crystal  space group  method  calculated band gap Eg [eV]
orthorhombic GeScSe3  Cmc21, no. 36  HSEsol  0.0